Calculated properties

r2SCAN+D4 run on Sc3Ta2S10 (C2/m) finished: exfoliation energy = 19.2 meV/Å²
DFT (r2SCAN) run on K5NaIn2NHS5 (P1) finished: volume = 26.9 Å³/atom
RPBE run on PdSbSe(100) surface (P213) finished: adsorption energy of H by RPBE = 0.28 eV
r2SCAN+rVV10 run on Ir2TeS3 (Pnma) finished: net moment = 0.00 μB/atom
DFT (r2SCAN) run on La4IrO7 (C2/m) (remark: the magnetic order is undecided) finished: net moment = 0.03 μB/atom
hybrid DFT (HSE06) run on Ca2RuN2 (I4/mmm) finished: calculated band gap = 0.00 eV
r2SCAN0 run on Mg8UO4(SO4)7 (Cmm2) finished: calculated band gap = 5.51 eV
DFT (r2SCAN) run on TiTaP2 (R-3m) finished: bulk modulus = 140 GPa
DFT (PBEsol) run on Sc5Hf2Ta3Os10(100) surface (I4/mmm) finished: work function = 4.48 eV
r2SCAN+rVV10 run on K2ZnZrSe4 (C2/m) finished: volume = 26.1 Å³/atom
DFT (r2SCAN) run on Tl2Pd3Se4 (Fmmm) finished: electronic permittivity by r2SCAN = 14.67
DFT (PBEsol) run on NaZr2N3 (Immm) finished: binding energy of a hydrogen-like donor = 1.2 meV, orbital radius of a hydrogen-like donor = 86.1 Å, static permittivity that screens a point charge = 70.8
the study of adsorption in HSE06+D4 (starting from r2SCAN+rVV10's structures) run on Ag2BeSnSe4(110) surface (I-4) finished: adsorption energy of O by HSE06+D4 = 1.09 eV, adsorption energy of S by HSE06+D4 = -0.42 eV, adsorption energy of O less that of S by HSE06+D4 = 1.51 eV
DFT (r2SCAN) run on NaHf5Zr4Al6C12Bi2 (P-3m1) finished: energy of formation = -0.70 eV/atom
r2SCAN+rVV10 run on La3Sc2Sn3 (P63/mcm) finished: density = 6.07 g/cm³, energy above competing phases = 70 meV/atom, cohesive energy = 4.69 eV/atom, states at Fermi level = 0.56 per eV per atom
DFT (r2SCAN) run on MgCd4O5 (C2/m) finished: volume = 12.3 Å³/atom
r2SCAN+U run on ordered W0.5Mo0.5O3(001) surface (P21/c) finished: surface energy = 0.35 J/m2
r2SCAN+rVV10 run on Cs5RbPtTe2 (Pnma), (001) surface finished: ionization energy = 2.97 eV
r2SCAN+U run on Pb2MnO6 (P42/mnm) finished: net moment = 0.33 μB/atom
r2SCANh run on Na3Lu4YAg2O10 (R-3m) finished: energy of formation = -2.83 eV/atom
r2SCAN+rVV10 run on Cu2CdSnS4 (I-4), (112) surface (remark: may be polar) finished: surface energy = 0.64 J/m2
DFT (r2SCAN) run on Zr4Fe3RuGe4(102) surface (P-42m) finished: surface energy = 2.01 J/m2
r2SCAN+U run on Tl2V2O7 (P21/c) finished: net moment = 0.00 μB/atom
r2SCAN+rVV10 run on LiLu2CuSe4(10-2) surface (P2/m) finished: surface energy = 0.57 J/m2
DFT (r2SCAN) run on PbGa8Ti7O28 (P1) finished: electronic permittivity by r2SCAN = 3.91
DFT (r2SCAN) run on aluminium tungstate (Al2W3O12) (Pbcn) finished: energy of formation = -2.59 eV/atom
r2SCANh run on Zn2GeTe4 (I-4) finished: net moment = 0.00 μB/atom
DFT (r2SCAN) run on Ac2AlP3 (Pnma) finished: density = 6.17 g/cm³, energy above competing phases = 12 meV/atom, cohesive energy = 4.88 eV/atom
r2SCAN+rVV10 run on HgCd3Te4 (I-42m) finished: elongation of the equilibrium shape = 1, flatness of the equilibrium shape = 1, share of the equilibrium shape on its main form of face = 66 %, mean surface energy of the equilibrium shape = 0.34 J/m², formation energy of a 5 nm particle = -0.326 eV per atom, sphericity of the equilibrium shape = 0.91
hybrid DFT (HSE06) run on Cd3SiO4F2 (Pnma) finished: calculated band gap = 3.68 eV
DFT (r2SCAN) run on Zn2TaV3O12 (P1) finished: energy of formation = -2.42 eV/atom
hybrid DFT (HSE06) run on Zn3Al4O9 (C2/m) finished: calculated least direct gap = 5.35 eV, density = 5.26 g/cm³, energy above competing phases = 186 meV/atom